half-Heusler PtMgSb (F4̄3m), -0.5% equibiaxial strain in (110) by PBEsol → lowest optical phonon frequency at Γ (imaginary shown as negative) 137.0 1/cm
cubic PtYLiSi (F4̄3m) by PET-OMat-S+D3(BJ) (machine-learned potential) → volume per atom 16.1 Å³/atom
tetragonal Mg₂GeS₄ (I4̄2m) by r2SCAN+rVV10 → volume per atom 23.6 Å³/atom
CaCuSiGe2 (I4mm) by HSE06 (remark: doubtful: it includes the strain energy of another functional's geometry) → heat of formation -0.24 eV atom⁻¹